DFT results

compound & space group & functional & theoretical direct band gap [eV] \\
\hline
SnSe$_{7}$ & P-1 & r2SCAN+rVV10 & 0.53 \\